Simulation summary

Calculations on ScPd2Sb (Fm-3m) with DFT (r2SCAN) yield an atomic volume of 18 Å³/atom.